Calculated properties

## Hf2ZrTiO8 in Pmm2
GGA-PBEsol results
ΔH_f: -3.35 eV atom⁻¹

## MoWSe4, ultrathin sheet
r²SCAN results
conduction band minimum below the vacuum level: 3.87 eV

## GaInO3 in R3c, +3% biaxial strain in (0001), no Poisson relaxation
HSE06@PBE results
calculated energy gap: 2.40 eV
measured: unstrained GaInO3 (β-Ga2O3 type, C2/m): band gap = 3.3 eV (approximate)

## Ga7AlN2As6 in R3m
GGA-PBE results
mass density: 5.041 g/cm³
average distance from each atom to its closest neighbor: 2.286 Å
a-axis lattice constant: 3.860 Å
c: 76.04 Å
mean As-site bond distance (CN = 4): 2.431 Å